{"formula": "GdFeO3-type LaTiO3", "case": "(100)-oriented surface, 11.2 Å film", "xc": "r2SCAN meta-GGA", "density of states within about 0.2 eV of the Fermi energy [states/eV per atom]": 0.425}
{"formula": "triclinic Pb2Sn2S3Te", "sg": "P-1", "xc": "DFT (PBEsol)", "remark": "doubtful: it relaxed to a cell whose proportions differ from the given one's by over 8%", "enthalpy of formation [eV per atom]": -0.4}
{"formula": "MgSc2Au", "sg": "P4/mmm", "xc": "vdW-DF-C09", "density of states within about 0.4 eV of the Fermi energy [states/eV per atom]": 0.726}
{"formula": "ZrPdAl5", "sg": "P4/mmm", "case": "Pt substituting for Pd, 1 in 4", "xc": "r2SCAN meta-GGA", "substitutional energy [eV]": -0.8}
{"formula": "trigonal CoNi6Ge4", "sg": "P3m1", "case": "neutral missing germanium atom (VGe) (next to 8 Ni), 33-atom cell, from the pure elements", "xc": "r2SCAN meta-GGA", "defect formation energy [eV]": 2.6}
{"formula": "tetragonal MgAu6Ge", "sg": "P4/mmm", "xc": "TASK", "density of states within about 0.4 eV of the Fermi energy [states/eV per atom]": 0.307}
{"formula": "InAuZrTe3", "case": "(010) slab, about 8 Å thick (on the ordered crystal's own axes), with Ag for the outermost In", "xc": "MS1", "density of states within about 0.2 eV of the Fermi energy [states/eV per atom]": 0.283}
{"formula": "trigonal TaNbMo2C2", "sg": "P3m1", "case": "neutral missing carbon atom (VC) (next to 3 Mo and 3 Nb), 24-atom cell", "xc": "MS-B86bl", "density of states within about 0.4 eV of the Fermi energy [states/eV per atom]": 0.524}
{"formula": "CoCu3Al5", "sg": "I-4m2", "xc": "DFT (PBEsol)", "elastic modulus C13 [GPa]": 84.20, "elastic modulus C33 [GPa]": 165.0, "elastic modulus C44 [GPa]": 33.42, "largest on-site spin moment [μB]": 0.842, "ν_VRH": 0.348, "isotropic aggregate VP [km s⁻¹]": 5.803}
{"formula": "cubic Ni2As", "sg": "Fm-3m", "xc": "MS-PBEl", "density of states within about 0.4 eV of the Fermi energy [states/eV per atom]": 0.814}
{"formula": "Fe5CoNi4", "case": "(110) slab, about 8 Å thick ({310} on the underlying tetragonal axes), with Pt for the outermost Fe", "xc": "DFT (PBEsol)", "average nearest-neighbor distance [Å]": 2.425, "thickness between the outermost atoms [Å]": 7.277, "dNN between a substituted site and the rest of the film [Å]": 2.505}
{"formula": "monoclinic In3BAs2Sb2", "sg": "Cm", "case": "(010)-oriented surface, 4.2 Å film", "xc": "DFT (PBEsol)", "surface energy per unit area [J m-2]": 0.4}